DFT results

EV93 run on CuAsSe2 in Pna21, (100) surface, 11.4 Å film (remark: doubtful: the cell's symmetry or starting geometry may have kept it from a lower structure) finished: electron affinity χ = 3.99 eV
r2SCAN run on ZnMoN2 in P63/mmc, (11-20) surface, 4.3 Å film finished: electron affinity χ = 4.08 eV
mTASK run on rubidium hexachlorohafnate, (10-11) film, around 12 Å thick, {111} surface in the parent cubic setting, substitutional Tl on the outermost Rb sites finished: electron affinity χ = 2.30 eV
r2SCAN run on Sr2SbSnP in P21/m, (010) surface plane, slab thickness = 17.6 Å finished: electron affinity χ = 3.47 eV
HSE12 run on Th2S2SeH2, arsenic-on-selenium substitution (As(Se)) in a sheet, 1 out of 4 finished: electron affinity χ = 6.75 eV
LAK run on Li9BiSb2 in Immm, (001) surface plane, slab thickness = 13.9 Å finished: electron affinity χ = 2.66 eV
HSE06 run on KNaNbOF5 in P4/nmm, (100) surface plane, slab thickness = 6.0 Å finished: electron affinity χ = 2.69 eV
MS1 run on ZnSiSb2 in I-42d, (110) surface, 10.7 Å film finished: electron affinity χ = 4.39 eV